Computed values

HSE06 gives Cd2SSe2Zn in Cmc2_1 a calculated energy band gap of 1.98 eV.

r2SCAN gives D022 niobium trialuminide in I4/mmm a density ρ of 4.59 g cm⁻³, an energy relative to competing phases of -79 meV per atom, a crystal binding energy relative to isolated atoms of 4.79 eV atom⁻¹ and a DOS(E_F) of 0.13 per eV per atom. Measurements on NbAl3 (DO22, I4/mmm) find a density of 4.5 g/cm³ (approximate).

r2SCAN predicts that rock salt yttrium monoarsenide has an electron–phonon coupling constant times mean square phonon energy (r2SCAN, including any spin–orbit correction) of 41 meV² and an ω_log (r2SCAN, with any SOC correction) of 19.3 meV.

r2SCAN gives Al3CZr3 in Fd-3m an average volume per atom of 17.0 Å^3/atom.

r2SCAN gives monoclinic hafnium dioxide in P2_1/c a density ρ of 10.10 g cm⁻³, an energy relative to competing phases of -389 meV per atom and a crystal binding energy relative to isolated atoms of 7.82 eV atom⁻¹. Measurements on it find a density of 10.108 g/cm³ (monoclinic, baddeleyite type, 298 K, X-ray density) and a cohesive energy of 7.6959 eV per atom (monoclinic, 0 K).

r2SCAN+rVV10 predicts that Ca3CdO4 in Cmmm has a lattice thermal conductivity κ_a at room temperature from r2SCAN BTE calculations of 11.00 W m-1 K-1, a b-axis lattice thermal conductivity at room temperature from the Boltzmann transport equation with r2SCAN of 9.78 W m-1 K-1, a κ_L,c(300 K) from DFT (r2SCAN) + phonon BTE of 12.58 W m-1 K-1, a r2SCAN BTE mean free path Λ_50 at 50% thermal conductivity accumulation at room temperature of 46.1 nm, a lattice contribution to the thermal conductivity at room temperature (directional average, single isotope per element, r2SCAN + BTE) of 11.32 W m-1 K-1 and a four-phonon scattering fraction for heat-carrying modes at room temperature from the Boltzmann transport equation with r2SCAN of 12.5 %.

r2SCAN predicts that delafossite copper(I) gallium oxide in R-3m has a density ρ of 6.30 g cm⁻³, an energy relative to competing phases of -12 meV per atom and a crystal binding energy relative to isolated atoms of 4.61 eV atom⁻¹. As measured, CuGaO2 (R-3m) has a density of 6.034 g/cm³ (X-ray).

r2SCAN predicts that CoGe3Sr in I4mm has a density ρ of 6.45 g cm⁻³, an energy relative to competing phases of 37 meV per atom, a crystal binding energy relative to isolated atoms of 3.97 eV atom⁻¹ and a DOS(E_F) of 0.38 per eV per atom.

r2SCAN+rVV10 predicts that BSeTa in P-3m1 has a calculated energy band gap of 0.00 eV.

optB86b-vdW predicts that CaIn2F8 in C2/m has a density ρ of 4.35 g cm⁻³ and an energy relative to competing phases of 32 meV per atom.

r2SCAN gives BN2Ti4 in Cmcm a density ρ of 4.98 g cm⁻³, an energy relative to competing phases of 26 meV per atom, a crystal binding energy relative to isolated atoms of 6.37 eV atom⁻¹ and a DOS(E_F) of 0.36 per eV per atom.

PBEsol predicts that AlFe2Mn in I4/mmm (remark: relaxed again into space group I4/mmm) has a max. current spin polarization P_max over all directions (e–ph scattering only) of 0.00 %, a magnitude of the mean phonon-limited current spin polarization of 0.00 % and an electrical resistivity due to phonon scattering at room temperature along the least resistive direction of 165.60 micro-ohm cm.

r2SCAN predicts that HfN5Sc5 in C2/m has a plasma energy ħω_p (r2SCAN) of 3.82 eV, a line resistivity at 8 nm linewidth and 300 K (square cross-section, r2SCAN) of 34.3 micro-ohm cm, an electrical resistivity due to phonon scattering at 77 K, calculated with Ziman's formula and the r2SCAN functional of 0.89 micro-ohm cm, a Drude relaxation time at room temperature (r2SCAN) of 16.8 fs, a temperature coefficient of the phonon-limited resistivity at room temperature of 0.499 % per K and a ratio of the largest to the smallest principal resistivity calculated with r2SCAN of 1.27.

r2SCAN gives Pb4Tl5 in I4/mmm a calculated energy band gap of 0.00 eV.

r2SCAN+rVV10 gives OSc3Zr in P4/mmm an average volume per atom of 18.7 Å^3/atom.

Boltzmann equation in r2SCAN+rVV10 predicts that Ag2ZnSiTe4 in I-4 has a relative coherence contribution to the lattice thermal conductivity at room temperature (BTE, r2SCAN) of 8.00 %, a ratio of maximum to minimum directional lattice thermal conductivity at room temperature from the Boltzmann transport equation with the r2SCAN functional of 1.14, a κ_lat along the lowest-conductivity axis (T = 300 K, BTE, r²SCAN) of 1.00 W m-1 K-1, an average relative linewidth ⟨Γ/ω⟩ at room temperature from the r2SCAN phonon Boltzmann equation of 3.80 % and an orientation-averaged phonon thermal conductivity at room temperature from r²SCAN Boltzmann transport calculations of 1.10 W m-1 K-1.